Computed values

Q: What does hybrid DFT (HSE06) give for interstitial Cu near the interface of Si4O5N2 on Si(001) (0.0 Å into the Si from interface 2, bonded to 1 H + 1 N + 1 O + 2 Si at charge +1, Fermi level at the VBM of Si, against fcc Cu) (remark: one site in one model; a hybrid's energy for a metal is a doubtful reference; not checked against measurements)?
A: The defect formation energy in charge state +1 is 0.85 eV.

Q: What does RPBE on rescaled r²SCAN geometries give for diffusion of interstitial carbon in Al₂Pt (Fm3̄m) (resting state: C_Pt + kicked-out Pt) (remark: not checked against measurements; the lowest interstitial has a host atom off its site, which may take a high barrier to reach; in the undisturbed crystal it would dissolve less, bind to vacancies more strongly and perhaps move faster)?
A: The 3D migration energy barrier E_m without zero-point correction is 1.24 eV and the energy barrier to diffusion in 3D with zero-point vibrational energy from r2SCAN is 1.23 eV.

Task: estimate the r²SCAN with semicore states result for a Ga atom (bonded to 4 O at 1.82 to 1.89 Å) (the lower in coupling of 2 such) in amorphous mixed oxide of indium, gallium and zinc in the atomic proportions 2:1:3 (quenched structure 3, no defects) (remark: such values missed their lab check; a learned potential made the glass).
Answer: ⁷¹Ga quadrupole coupling constant (C_Q) -24.0 MHz

Q: What does TASK give for an O vacancy next to 2 N incorporated in place of 2 O near the interface of an amorphous SiO₂ film on amorphous InGaZnO₄ in model 2 (in the amorphous InGaZnO₄, 3.2 Å away from interface 1) (remark: one site in one model; shallow levels aren't counted; involves a charge at which two N have bonded as N2 or its anion; the defect moves or rebonds away from this site; a nearby site is lower; a lower state of another sort isn't counted; includes a wider rearrangement of the stack)?
A: The stable defect charge at E_F − E_V = 0, with E_V that of a-InGaZnO₄ is 6 e.

Q: What does DFT-PBEsol give for an isolated Co adatom on Cu(100) whose top layer contains W at a fraction of 1/4 (remark: not checked against measurements; a lower site may have been missed; the adatom is metastable, as it's lower once it enters or rearranges the surface; the adatom is partly embedded, or the surface buckles under it; probably depends on the cell's size; the added element's arrangement is assumed)?
A: The activation energy for adatom hopping in the second easiest direction is 0.646 eV.

Q: What does BEEF-vdW on rev-vdW-DF2 geometries give for an ordered monolayer of the silanetriol C6H8O3Si (O-H* + R-Si(OH)3 → O-Si(OH)2R* + H2O, R = phenyl) on (0001) face of 4H-SiC fully covered with OH, one on each surface Si atom (3.49 molecules/nm², 2 per cell) (remark: not checked against measurements; on the hexagonally stacked one of this polytype's two terraces; the silanes aren't cross-linked)?
A: The reaction energy per molecule relative to the uncoated surface and gas-phase molecules (negative = favorable) is -0.02 eV.

Task: estimate the ωB97M-V//ωB97X-D3(BJ) result for the gas-phase reaction InBr₃(C₂H₄)⁻ (weakly bound complex) → InBr₂(C₂H₄) + Br⁻ (remark: not checked against measurements).
Answer: reaction energy for dissociation at 0 K 2.08 eV

Q: What does r²SCAN molecular dynamics give for the recoil ejection of Zn from the surface of bare wurtzite ZnO(101̄0) after O → 2 Cl substitution at 1.5 nm⁻² (kick along the outward normal to the Zn atom, which has 2 Zn-O and 2 Zn-Cl bonds to the surface and lies 2.85 Å below the highest atom, 1.34 nm² cell at 0 K, one trajectory after a recoil of 13.85 eV, the departing fragment being the kicked atoms with any ligands that hung on them, less any that have broken away)?
A: The normal kinetic energy of the departing fragment at 67.82 fs is 5.75 eV, the normal kinetic energy of the departing fragment at 81.35 fs is 4.78 eV, the normal kinetic energy of the departing fragment at 93.7 fs is 4.01 eV, the normal kinetic energy of the departing fragment at 110.21 fs is 3.10 eV, the normal kinetic energy of the departing fragment at 128.18 fs is 2.32 eV and the normal kinetic energy of the departing fragment at 147.98 fs is 1.73 eV.

Task: estimate the DFT (r2SCAN) result for a Ga atom (bonded to 5 O; 2.39 Å from the defect) at interstitial H (charge +1; as a hydroxyl; nearest metals Ga at 2.4 Å, In at 2.6 Å, In at 2.7 Å, In at 2.9 Å and Ga at 3.1 Å) in non-crystalline In-Ga oxide of metal composition In:Ga = 1:2 (remark: such values missed their lab check; a learned potential made the glass).
Answer: ⁷¹Ga quadrupole coupling constant (C_Q) -15.7 MHz and η (EFG) 0.66

Q: What does DFT (r2SCAN) give for AlAs (F4̄3m) (under uniaxial strain perpendicular to (100), in-plane lattice parameters fixed)?
A: The true stress at 18% tensile strain is 17.3 GPa, the true stress at 21% tensile strain is 19.3 GPa, the true stress at 24% tensile strain is 21.1 GPa, the true stress at 27% tensile strain is 22.5 GPa, the true stress at 30% tensile strain is 23.7 GPa and the true stress at 33% tensile strain is 24.4 GPa.

Task: estimate the r²SCAN with semicore states result for an O atom (bonded to 2 In and 1 Ga at 1.83 to 2.29 Å) in amorphous mixed oxide of indium, gallium and zinc in the atomic proportions 1:1:2 (quenched structure 8, no defects) (remark: such values missed their lab check; a learned potential made the glass).
Answer: ¹⁷O NMR quadrupolar coupling parameter C_Q 4.78 MHz

Task: estimate the LDA on r²SCAN+rVV10 geometries result for a free-standing (001) film of 6 cation layers cut from θ (C2/m) Al2O3 (indexed on a 11.8 × 2.9 × 5.6 Å cell, 2×1 cell, with 3 HF taken up on each face per 34 Å² cell) (remark: not checked against measurements).
Answer: ΔE per adsorbed HF with respect to the clean film (negative when adsorption is favored) -2.429 eV

Q: What does DFT-PBEsol give for the band of the bend of OH bonded to Si (mixed with the Si-O stretch of OH bonded to Si; the lower in wavenumber of 2 such; one mode per cell) at the reacting site before the step O-HfCl3* + NH3 → O-HfCl2(NH2)* + HCl (earlier: HfCl4 binds at O-H and loses Cl as HCl) on hydroxylated (101) face of α-cristobalite SiO₂ with 4.9 OH nm⁻² present as single silanols (supercell cross-section 1.6 nm²) (remark: not checked against measurements; rough, from few k-points)?
A: The absolute IR intensity A per cell (E ∥ surface, both directions summed) is 11 km/mol.

Q: What does PBE0-D3(BJ)/SMD//B3LYP-D4 give for the aqueous oxidation of the Si-Si bond of Si(SiH3)2F-SiH3 (a cluster model of silicon) by H2O2 with F⁻ (3 further explicit waters, etchant at 1 mol/L, its parts already together, multistep oxidation) (remark: this method missed its lab check; the change with temperature is unreliable)?
A: The log10 of the Eyring rate constant per bond (s⁻¹) at 80 °C and 1 M preassociated etchant is 6.2.

Task: estimate the rev-vdW-DF2 result for HCO adsorbed on Ir(111) precovered with 2.9 PF3 per nm² (1.03 nm² cell).
Answer: net atoms-in-molecules (AIM) charge of the adsorbate -0.25 e, change in surface work function after adsorption -0.18 eV and upper end of the adsorbate's harmonic vibrational spectrum 2903 cm^-1

Task: estimate the DFT (r2SCAN) result for a Si dangling bond (three O back bonds) near the SiO₂/Si(001) interface (model 3) (3.6 Å into the amorphous SiO2 from interface 2, total charge 0, reaction: Si• + H2O → Si-OH + H) (remark: one path at one site in one model; the bonds that change differ from those named; not checked against measurements).
Answer: TS energy referenced to the separated reactants, neutral dangling bond and gas-phase H₂O -0.02 eV